First-principles data

According to DFT-LDA, NbGeO4 (space group Cmmm, No. 65) has a DOS within ~0.2 eV of EF of 0.264 states/eV per atom.
According to DFT (PBEsol), Hf3PbO (space group Cmcm, No. 63) (under biaxial strain of -3% in the (010) plane, other dimensions fixed) has a DOS within ~0.2 eV of EF of 0.494 states/eV per atom and an average in-plane stress (tensile positive) of -10.58 GPa.
At the DFT (PBEsol) level, Nb4VRh5 (space group P4/mmm) (-0.75% biaxial strain in the (001) plane) shows a DOS within ~0.2 eV of EF of 0.893 states/eV per atom and an average in-plane stress (tensile positive) of -2.918 GPa.
At the HSE06 hybrid DFT level, FeCoPtAu5 (space group Pmm2) shows a DOS within ~0.2 eV of EF of 0.315 states/eV per atom, an electron spin polarization in an energy window around EF of -30.62 % and a max. atomic spin moment ms of 3.571 μB.
According to vdW-DF-cx, Au3Pt4Si (space group P4/mmm) (at 9 GPa) has a DOS within ~0.2 eV of EF of 0.476 states/eV per atom.
According to HSE06 hybrid DFT, Sr2Pt4SnGeSi2 (space group P-4m2) has a DOS within ~0.2 eV of EF of 0.334 states/eV per atom.
At the DFT (PBEsol) level, TaIrCu4 (space group F-43m, No. 216) shows a DOS within ~0.2 eV of EF of 0.249 states/eV per atom, a VRH shear modulus G of 101.1 GPa, a VRH-averaged elastic modulus E of 265.6 GPa, an elastic stiffness constant C11 of 389.6 GPa, an elastic stiffness constant C12 of 161.8 GPa and an elastic stiffness constant C44 of 93.30 GPa.
At the vdW-DF2 level, Pt2NiAgGa4 (space group Pm) shows a DOS within ~0.2 eV of EF of 0.333 states/eV per atom.
According to DFT (PBEsol), Lu3O (space group P63/mcm, No. 193) (-0.8% equibiaxial strain in (10-10)) has a DOS within ~0.2 eV of EF of 0.932 states/eV per atom, a ΔE vs. the undeformed cell of 1.263 meV/atom and an average in-plane stress (tensile positive) of -1.209 GPa.
According to r2SCAN meta-GGA, NbTiN (space group P4/nmm, No. 129) has a DOS within ~0.2 eV of EF of 0.378 states/eV per atom, a VRH shear modulus G of 85.56 GPa, a VRH-averaged elastic modulus E of 225.9 GPa, an elastic stiffness constant C11 of 376.3 GPa, an elastic stiffness constant C12 of 171.6 GPa and an elastic stiffness constant C13 of 142.7 GPa.
At the OFR2 level, BaLuMn2O6 (space group P4/mmm, No. 123) shows a DOS within ~0.2 eV of EF of 0.114 states/eV per atom, an electron spin polarization in an energy window around EF of 96.50 % and a max. atomic spin moment ms of 3.190 μB.
At the HSE06 hybrid DFT level, TiNb2Pt4Al (space group R-3m, No. 166) shows a DOS within ~0.2 eV of EF of 0.501 states/eV per atom.
According to DFT (PBEsol), FeZn6 (space group Fm-3m) (+3% biaxial strain in the (111) plane, other dimensions held) has a DOS within ~0.2 eV of EF of 0.289 states/eV per atom, an electron spin polarization in an energy window around EF of 41.23 %, an E_MAE (easy axis > 0) of 0.002 meV/atom, a magnetocrystalline anisotropy energy per unit volume (positive values favor an easy axis) of 0.026 MJ/m³, a mL (most magnetic element) of 0.039 μB and a ΔE vs. the undeformed cell of 17.34 meV/atom.
According to r2SCAN meta-GGA, FeSn4 (space group P4/mcc, No. 124) (+0.5% equibiaxial strain in (001)) (remark: doubtful) has a DOS within ~0.2 eV of EF of 0.427 states/eV per atom, a ΔE vs. the undeformed cell of 0.701 meV/atom and an average in-plane stress (tensile positive) of 0.985 GPa.
According to r2SCAN+rVV10, Ti2AuNiCu2In2 (space group P-4m2, No. 115) (cell parameters taken from Zr2AuNiCu2In2) has a DOS within ~0.2 eV of EF of 0.337 states/eV per atom.
At the DFT-LDA level, ordered Sn0.125Ge0.625Si0.25 (space group Pmm2, No. 25) shows a DOS within ~0.2 eV of EF of 0.016 states/eV per atom.
According to DFT (PBEsol), TaNb3Mo3Al (space group R3, No. 146) (-0.75% equibiaxial strain in (11-20)) has a DOS within ~0.2 eV of EF of 0.595 states/eV per atom, a ΔE vs. the undeformed cell of 2.279 meV/atom and an average in-plane stress (tensile positive) of -2.617 GPa.
At the DFT (PBEsol) level, Co2Pt3 (space group C2/m, No. 12) (cell parameters taken from Co2Ni3) shows a DOS within ~0.2 eV of EF of 1.177 states/eV per atom, an electron spin polarization in an energy window around EF of 2.94 % and a max. atomic spin moment ms of 1.144 μB.
At the MS-PBEl level, Ba2Zn2As2O (space group I4/mmm, No. 139) shows a DOS within ~0.2 eV of EF of 0.220 states/eV per atom.
According to HSE06 hybrid DFT, Cd3SiO (space group Imma, No. 74) (cell parameters taken from Ca3SiO) has a DOS within ~0.2 eV of EF of 0.122 states/eV per atom.
According to DFT (PBEsol), CGe2Si5 (space group Pmm2, No. 25) has a DOS within ~0.2 eV of EF of 0.077 states/eV per atom.
At the vdW-DF-cx level, PdNb2Te6 (space group C2/m, No. 12) (-4.5% [010] uniaxial strain) shows a DOS within ~0.2 eV of EF of 0.237 states/eV per atom.
At the DFT (PBEsol) level, Mn2Au4Ni3 (space group C2/m, No. 12) shows a DOS within ~0.2 eV of EF of 0.656 states/eV per atom, an electron spin polarization in an energy window around EF of -43.35 % and a max. atomic spin moment ms of 3.683 μB.
At the r2SCAN meta-GGA level, MnV5Cr2 (space group I4/mmm, No. 139) (remark: doubtful: a missing or small moment may come from starting with too little spin, or none) shows a DOS within ~0.2 eV of EF of 1.065 states/eV per atom, a VRH shear modulus G of 36.71 GPa, a VRH-averaged elastic modulus E of 104.5 GPa, an elastic stiffness constant C11 of 370.9 GPa, an elastic stiffness constant C12 of 160.2 GPa and an elastic stiffness constant C13 of 157.0 GPa.
According to DFT-LDA, CoAgAl2 (space group Fm-3m, No. 225) (under 10 GPa) has a DOS within ~0.2 eV of EF of 0.539 states/eV per atom and an average Fermi velocity of 5.490 10⁵ m/s.
At the rVV10 level, CoPdGeSi3 (space group R3m, No. 160) shows a DOS within ~0.2 eV of EF of 0.257 states/eV per atom.
According to MS-PBEl, Pd2Pt2Al (space group I4/mmm, No. 139) (+1% [100] uniaxial strain) has a DOS within ~0.2 eV of EF of 0.985 states/eV per atom.
According to OFR2, TaIr (space group Cmcm) has a DOS within ~0.2 eV of EF of 0.581 states/eV per atom and an average Fermi velocity of 3.879 10⁵ m/s.
According to HSE06 hybrid DFT, Pd2PtC2 (space group C2, No. 5) (-4.5% equibiaxial strain in (010)) has a DOS within ~0.2 eV of EF of 0.262 states/eV per atom, a ΔE vs. the undeformed cell of 34.25 meV/atom and an average in-plane stress (tensile positive) of -10.77 GPa.
According to DFT (PBEsol), Cu7PtIn (space group Imm2, No. 44) has a DOS within ~0.2 eV of EF of 0.321 states/eV per atom.
At the r2SCAN meta-GGA level, Ta2Mo5 (space group R-3m) (+1% biaxial strain in the (10-10) plane) shows a DOS within ~0.2 eV of EF of 0.438 states/eV per atom, a ΔE vs. the undeformed cell of 3.676 meV/atom and an average in-plane stress (tensile positive) of 3.886 GPa.
According to DFT (PBEsol), RbNdO2 (space group R-3m) has a DOS within ~0.2 eV of EF of 1.137 states/eV per atom, an average Fermi velocity of 0.855 10⁵ m/s, an electron spin polarization in an energy window around EF of 100 % and a max. atomic spin moment ms of 2.840 μB.